Calculated properties

When Bi4O4Se3 in Amm2 is calculated with r²SCAN (remark: has imaginary modes; without LO-TO splitting), the highest zone-center phonon is 419 cm-1.